AM05 predicts that a (010) film of NiSi (about 10 Å thick, with Co for the outermost Ni) has a net moment of 0.01 μB/atom.